Computed values

compound & system & functional & remark & result \\
\hline
the reaction CH3CHC* → CH2CHC* + H* on Al/Cu-terminated η2-CuAl(001) (axes b < c < a) & - & RPBE//rev-vdW-DF2 & the barrier may be too low, as DFT didn't follow the whole path & ETS − EIS, with the adsorbed reactant as initial state 1.38 eV \\
reaction TaCp2(NH)* → TaCp(NH)* + (Cp)* on N-terminated ε-TaN(10-11) & - & RPBE//rev-vdW-DF2 & the barrier may be far too high, as the path may not begin at the reactant's lowest pose; an earlier saddle may be higher & ETS − EIS, with the adsorbed reactant as initial state 0.26 eV \\
dissociation of adsorbed HCOOH into adsorbed HCO and OH on Ir(111) with 1.9 cyclopentadienyl (Cp) per nm² already adsorbed & surface cell area 1.61 nm² & rev-vdW-DF2 & this method missed its lab check on clean surfaces' barriers; the layer has a lower arrangement that the search missed & ETS − EIS, with the adsorbed reactant as initial state 0.29 eV; transition-state energy relative to the separately adsorbed products 0.31 eV \\
reaction Al(C2H5)(Cp)* → Al(C2H5)* + (Cp)* on Al-terminated NiAl(100) & - & optB88-vdW//rev-vdW-DF2 & the same calculation in rev-vdW-DF2 missed its lab check; an adsorbate's ring lies on the surface, and has nearly left its metal & ETS − EIS, with the adsorbed reactant as initial state 0.43 eV \\
bond scission in CCHC* to give CHC* and a carbon adatom on Rh(111) with a pre-existing nitrogen adlayer of 6.0 atoms per nm² & surface cell area 1.01 nm² & r²SCAN+rVV10//rev-vdW-DF2 & the same calculation in rev-vdW-DF2 missed its lab check on clean surfaces' barriers; the layer has a lower arrangement that the search missed; the slab's lower magnetic state isn't used & ETS − EIS, with the adsorbed reactant as initial state 1.60 eV; transition-state energy relative to the separately adsorbed products 0.95 eV; TS energy shift, covered minus clean surface, gas-referenced 1.41 eV \\
EtCp ligand loss, Al(N(CH3)2)2(EtCp)* → Al(N(CH3)2)2* + EtCp*, on the Al/Ru-terminated RuAl(110) surface & - & r²SCAN+rVV10//rev-vdW-DF2 & the same calculation in rev-vdW-DF2 missed its lab check; an adsorbate's ring lies on the surface, and has nearly left its metal; the slab's lower magnetic state isn't used & ETS − EIS, with the adsorbed reactant as initial state 0.69 eV \\
reaction Si2Cl6* → 2 SiCl3* on Ni/Si-terminated NiSi(111) precovered with 5.2 Cl per nm² & surface cell area 1.16 nm² & r²SCAN+rVV10//rev-vdW-DF2 & the same calculation in rev-vdW-DF2 missed its lab check on clean surfaces' barriers; the search may have missed a lower arrangement of the layer; only an estimate, as no saddle converged & ETS − EIS, with the adsorbed reactant as initial state 2.77 eV; saddle-point energy with respect to the gaseous reactant 2.26 eV \\
Al(CH3)* dissociation to Al* + CH3* on the Al-terminated (10-11) surface of Ni2Al3 & - & r²SCAN+rVV10//rev-vdW-DF2 & the same calculation in rev-vdW-DF2 missed its lab check; the barrier may be too low, as DFT didn't follow the whole path & ETS − EIS, with the adsorbed reactant as initial state 0.81 eV \\
the reaction Co(iPr-amd)2* → Co(CH3CH(CH3)NC(CH2)NCH(CH3)CH3)(iPr-amd)* + H* on Si-terminated CoSi2(111) precovered with 16.1 Si per nm² & 1.49 nm² cell, iPr-amd: N,N'-diisopropylacetamidinate & optB88-vdW//rev-vdW-DF2 & the same calculation in rev-vdW-DF2 missed its lab check on clean surfaces' barriers & ETS − EIS, with the adsorbed reactant as initial state 1.17 eV; saddle-point energy with respect to the gaseous reactant -0.73 eV \\
the reaction HCOOH* → COOH* + H* on Ru(0001) precovered with 2.5 acac per nm² & 1.59 nm² cell, acac: acetylacetonate & rev-vdW-DF2 & this method missed its lab check on clean surfaces' barriers; the saddle is mainly another motion than the bond's breaking & ETS − EIS, with the adsorbed reactant as initial state 0.24 eV; transition-state energy relative to the separately adsorbed products 1.01 eV \\
N(CH3)2-elimination step of adsorbed Mo((CH3)3CN)2(N(CH3)2)2 on Mo(321) at an H areal density of 7.8 nm⁻², yielding Mo((CH3)3CN)2(N(CH3)2)* and N(CH3)2* & surface cell area 1.67 nm² & optB88-vdW//rev-vdW-DF2 & the same calculation in rev-vdW-DF2 missed its lab check on clean surfaces' barriers; the barrier may be far too high, as the path may not begin at the reactant's lowest pose; the saddle has no imaginary mode on a rigid slab & ETS − EIS, with the adsorbed reactant as initial state 0.47 eV; saddle-point energy with respect to the gaseous reactant -3.60 eV; TS energy shift, covered minus clean surface, gas-referenced 0.78 eV \\
CH3N* → CH3* + N* on D0₂₃-ZrAl3(110), Al-terminated & - & r²SCAN+rVV10//rev-vdW-DF2 & the same calculation in rev-vdW-DF2 missed its lab check & ETS − EIS, with the adsorbed reactant as initial state 1.69 eV \\
adsorbed AlCl3 → adsorbed AlCl2 + adsorbed Cl on θ-CuAl2(101) with Al/Cu termination & - & RPBE//rev-vdW-DF2 & - & ETS − EIS, with the adsorbed reactant as initial state 0.05 eV; saddle-point energy with respect to the gaseous reactant -0.73 eV \\
dissociation step *CH3C(C)NH → *CH3CNH + *C on the (111) facet of Pt & - & rev-vdW-DF2 & this method missed its lab check & ETS − EIS, with the adsorbed reactant as initial state 0.97 eV \\
Mo(C6H6)2* → Mo(C6H6)* + C6H6* on silicon-terminated tetragonal MoSi2(112) with 19.4 preadsorbed Mo/nm² & surface cell area 1.65 nm² & r²SCAN+rVV10//rev-vdW-DF2 & the same calculation in rev-vdW-DF2 missed its lab check on clean surfaces' barriers; the surface itself rearranges; an adsorbed state may be short-lived; the barrier may be far too high, as the path may not begin at the reactant's lowest pose; only an estimate, as no saddle converged & ETS − EIS, with the adsorbed reactant as initial state 1.92 eV \\
the reaction SiH3CH3* → CH3* + SiH3* on Si-terminated tetragonal WSi2(112) precovered with 6.4 Br per nm² & 1.24 nm² cell & RPBE//rev-vdW-DF2 & the surface itself rearranges; the layer has a lower arrangement that the search missed; the layer rearranges into a higher form than its reference, and a lower one may exist; only an estimate, as no saddle converged; the reactant is unbound in this method, so this means little & ETS − EIS, with the adsorbed reactant as initial state 3.52 eV \\